DFT results

According to HSE06 with spin–orbit coupling, potassium triselenide (K2Se3) (space group Cmc2_1, orthorhombic) has an electrical conductivity per relaxation time σ/τ of the undoped material at 900 K of 0.0016 ×10¹⁸ per Ω m s.